Simulation summary

Crystal	Symmetry	System	Method	Remark	Result
dissociation equilibrium [Sn(C3H4N2)(H2O)3]²⁺ ⇄ H⁺ + [Sn(C3H4N2)(OH)(H2O)]⁺ + H2O in aqueous medium	-	ligand, in any protonation state: imidazole	ωB97M-V/SMD//B3LYP-D4 with 12 explicit outer waters	this method missed its lab check; the method's mean absolute error on like measurements is 1.6 log units	pKa at 25 °C 0.0; standard Gibbs energy of reaction at 25 °C -0.1 kJ/mol
clean GaP(110)	-	reaction Si (adatom) + Ga (top layer) → Si (top layer) + Ga (adatom) (incorporation of an adatom), 1.25 nm² cell	r2SCAN+rVV10	-	mean length of the Si atom's bonds to the host (as an adatom) 2.41 Å; mean length of the Si atom's bonds to the host (in the top layer) 2.36 Å
ZnEt2 adsorbed on bare β-Ga2O3(010)	-	coverage 0.73 per nm², reacted: split into ZnC2H5 (on Ga and O) and C2H5 (on Ga), 1 Zn-C bond opened	ωB97M-V//r2SCAN+rVV10	not checked against measurements; the surface is metastable, as it has a lower form; other products may be lower	reactive adsorption energy from the gas (negative if exothermic) -3.28 eV
aqueous-phase scission of the scandium–oxygen bond in Sc(OH)2(H2O)-OSc(OH)2(H2O) (a molecular model for Sc2O3) by the F⁻ ion	-	3 extra explicit H2O, [etchant] = 1 M, incoming ligand coordinates to the metal first	PBE0-D3(BJ)/SMD//B3LYP-D4	this method missed its lab check; the metal has fewer neighbors than in many solids, so may react far more easily than its film; the metal may hold too few waters; ωB97M-V's barriers on metals are below measured ones; forms with a further bridge, which can be much lower, were left out	Gibbs energy barrier at 25 °C (largest rise from the reactants or any minimum reached first) 39.1 kJ/mol; log10 of the Eyring rate per bond in s⁻¹ (25 °C, 1 mol/L of etchant) 5.9
amorphous In-Ga-Zn oxide (In:Ga:Zn = 1:3:2)	-	O atom (bonded to 2 Ga and 1 Zn; 3.79 Å from the defect) at interstitial H (charge -1; as a hydroxyl; nearest metals Zn at 2.4 Å, Zn at 2.5 Å, Zn at 2.8 Å, In at 2.9 Å and Ga at 2.9 Å)	LAK on r2SCAN geometries	such values missed their lab check; a learned potential made the glass; metals trap two of the electrons, and in HSE06 such forms are almost never as stable as charge +1	quadrupole coupling C_Q of ¹⁷O 4.27 MHz
the reaction H2* → 2 H* on Mo(110) precovered with 6.2 Br per nm²	-	1.12 nm² cell	rev-vdW-DF2	this method missed its lab check on clean surfaces' barriers	activation barrier from the adsorbed reactant 0.06 eV; reverse activation barrier from the separately adsorbed products 1.00 eV; energy of the transition state relative to the gas-phase reactant -0.26 eV; energy of the transition state less that on the clean surface, both relative to the gas 0.08 eV
one Cs atom on free-standing monolayer 1H-TaS2 with two S vacancies, one in each face and as close as they can be	-	-	rev-vdW-DF2	the same calculation in r2SCAN+rVV10 missed its lab check	binding energy (at its deepest site, against the free atom, positive if bound) 3.43 eV; energy relative to the free atom (at the transition state for passing through) 1.75 eV; energy relative to bulk Cs (at its deepest site) -2.71 eV; energy relative to bulk Cs (at the transition state for passing through) 2.46 eV; energy relative to an adatom on the pristine sheet (at its deepest site) 0.18 eV; energy relative to an adatom on the pristine sheet (at the transition state for passing through) 5.36 eV
Ag_4/NiAl(110) (clean surface)	-	no reaction with the surface	r2SCAN+rVV10	this method missed its lab check; a larger cell may hold a lower, longer shape	energy of the heaped or upright form less the flat-lying form 0.50 eV
amorphous SiO2 with 4.1 OH per nm²	-	reaction [C4H7O2]* + Ru(tmm)(CO)3 → [C4H7O2]Ru(tmm)(CO)2* + CO (Ru(tmm)(CO)3 = tricarbonyl(trimethylenemethane)ruthenium) at a full inhibitor layer of butanoic acid (bound by nPrCOOH + OH* → C4H7O2* + H2O; 3.4 per nm²), 1.45 nm² cell	r2SCAN+rVV10	not checked against measurements; one patch of a glass that a learned potential made; the slab has a lower form	reaction energy (from the separated reactants to the adsorbed products) 0.88 eV; reaction energy (from the separated reactants to the separated products) 1.09 eV
perovskite-type SrTiO3	-	(001) film at +3% biaxial strain, space group Ima2	HSE06 on r2SCAN+rVV10 geometries	not checked against measurements	theoretical band gap 3.93 eV
NH2⁺ + TaF4 + 2e⁻ fragmentation channel of gas-phase TaF4(NH2) under electron impact	-	-	ωB97M-V//ωB97X-D3(BJ)	not checked against measurements	thermochemical threshold energy at 0 K 15.32 eV
F in place of one Ru atom 4.2 Å below the Ru(0001) surface	-	-	rev-vdW-DF2	-	height of F above the clean surface's top atoms -4.33 Å; displacement of F from the lattice site 0.66 Å; distance from F to the nearest Ru 2.25 Å; Bader charge of F -0.69 e; largest displacement of a host atom 0.07 Å
amorphous Si3N4 with 4.3×10¹⁴ cm⁻² NH2 and 4.3×10¹⁴ cm⁻² NH	-	reaction N-H* + MoO2Cl2 → N-MoO2Cl* + HCl at a full inhibitor layer of acetic acid (bound by AcOH + NH2* → C2H3O2* + NH3; 4.3 per nm²), less one molecule per cell,, supercell area of 1.16 nm²	r2SCAN+rVV10	not checked against measurements; its edge-sharing tetrahedra may be unusually reactive; one patch of a glass that a learned potential made; the slab has a lower form	transition-state energy (relative to the separated reactants) -0.16 eV; activation barrier (from the adsorbed state) 1.16 eV; reaction energy (from the separated reactants to the adsorbed products) -0.50 eV; reaction energy (from the separated reactants to the separated products) -0.07 eV
rhombohedral molybdenum disulfide	-	Ru_i	DD-RSH-CAM	a lower state may be missing; less sure for a partly filled d or f shell; a charge may not be stable; this method missed its lab check	transition level above valence band (+2/+1) 0.45 eV; transition level below conduction band (+2/+1) 0.93 eV; transition level above valence band (+1/0) 0.63 eV; transition level below conduction band (+1/0) 0.75 eV; transition level above valence band (0/-1) 1.16 eV; transition level below conduction band (0/-1) 0.22 eV
uncovered W(110) vs. NH2/NH-terminated amorphous Si3N4 (4.3 and 4.3 per nm² respectively)	-	initial uptake of Mo(CO)6 after the inhibitor bis(dimethylamino)dimethylsilane (100 Pa; a layer with a one-molecule gap in each cell wherever it stays), 10 Pa precursor partial pressure	transition-state theory on optB88-vdW//r2SCAN+rVV10 (no better than guessing on published processes)	r2SCAN+rVV10 missed its lab check on sticking probabilities; first steps on ideal surfaces, not a film's selectivity; one patch of a glass that a learned potential made; the slab has a lower form; this approach missed its lab check on selectivity; uptake on W(110) may be too high	log10 of the uptake rate on W(110) over that on Si3N4 (150 °C) 10.4; log10 of the uptake rate on W(110) over that on Si3N4 (250 °C) 9.2; log10 of the uptake rate on W(110) over that on Si3N4 (350 °C) 8.4
LaOs2	P63/mmc	structure optimized with r2SCAN	LAK	-	product ρλ of resistivity and mean free path (constant mean free path, along a) 11.7 ×10⁻¹⁶ Ω m²; product ρλ of resistivity and mean free path (constant mean free path, along c) 14.7 ×10⁻¹⁶ Ω m²; product ρλ of resistivity and mean free path (constant mean free path, from the conductivity's mean over directions) 12.5 ×10⁻¹⁶ Ω m²
gas-phase dissociation GaH3(NHMe2)⁻ (in loosely held pieces) → GaH2(NHMe2) + H⁻	-	-	ωB97M-V//ωB97X-D3(BJ)	not checked against measurements; the ion is at best metastable; a dipole-bound anion wouldn't show in this basis	dissociation energy at 0 K 2.32 eV
amorphous ternary oxide containing indium and zinc in a mole ratio of 2 to 1	-	O atom (bonded to 2 In and 2 Zn; to 1 In and 2 Zn without the defect; 3.06 Å from the defect) at interstitial H (charge -1; as a hydroxyl; nearest metals Zn at 2.3 Å, Zn at 2.5 Å, In at 2.7 Å, In at 2.9 Å and In at 2.9 Å)	r²SCAN	such values missed their lab check; a learned potential made the glass; it may ionize in a larger cell; metals trap two of the electrons, and in HSE06 such forms are almost never as stable as charge +1; includes a lasting rearrangement of the glass	quadrupole coupling C_Q of ¹⁷O -2.51 MHz; field-gradient asymmetry η 0.42
Br/Al(111) with 1.2 Br atoms nm⁻² adsorbed on the originally clean surface	-	cell area 0.83 nm²	r2SCAN+rVV10	from a provisional projection	mean Br-Al ICOHP (added Br bonded to 1 Al) -5.35 eV; mean Br-Al bond order ICOBI (added Br bonded to 1 Al) 0.72
MoSi2(112) surface reaction CO2* → CO* + O* (tetragonal structure, Si-terminated slab, 7.3 at./nm² of preadsorbed O)	-	A = 1.24 nm²	harmonic transition-state theory on r2SCAN+rVV10//rev-vdW-DF2	the same calculation in rev-vdW-DF2 missed its lab check on clean surfaces' barriers; the layer has a lower arrangement that the search missed; the surface itself rearranges; counts from the reactant's rearranged layer; the top may be too high, as its layer is in a higher form than the reactant's; may include a further rebuilding of the surface; any barrier to entering the layer is left out; only an estimate, as no saddle converged	log10 of the reaction probability per collision from the gas (300 °C, if the layer doesn't block it) 0.0
Zr-for-Ga substitution at the (21-30) 180° domain wall of wurtzite-structure GaN	-	IDB* domain wall, kink-to-kink distance 2½ cells, step carried by the kinks already present, charge state q = +1, planar defect density of 1 per 87 Å² of wall	r2SCAN on r2SCAN+rVV10 geometries	not checked against measurements; uncorrected for its images' field, which can attract the wall	binding energy to the wall (positive if they attract) 0.137 eV; size of its energy difference between the two domains 0.000 eV
cleavage of the SiF3–NiPr2 bond in gas-phase SiF3(NiPr2)	-	-	ωB97M-V//ωB97X-D3(BJ)	not checked against measurements	bond dissociation energy at 0 K 4.59 eV
reaction Ti(CH3NCH2)(N(CH3)2)* → Ti(N(CH3)2)* + CH3NCH2* on N/Ti-terminated TiN(100)	-	-	optB88-vdW//rev-vdW-DF2	the same calculation in rev-vdW-DF2 missed its lab check; the top lies below the separated reactants or products	activation barrier from the adsorbed reactant 2.01 eV
methylated silica glass (SiCOH) with three Si atoms for every two methyl groups (simulation cell Si27C18O45H54)	-	one Ne atom	PBE0-D3(BJ) on r2SCAN+rVV10 geometries	not checked against measurements; the glass is a bond-switching model	solution energy at the lowest site (from the free gas, negative if bound, median over 5 cells) -0.09 eV